Computed values

Within DFT (r2SCAN), trigonal Ag₅LiF₆ [#164] (on the lattice of Na5LiF6) (remark: doubtful) is found to have a near-Fermi-level density of states (DOS, window half-width ≈ 0.4 eV) of 0.072 states/eV per atom.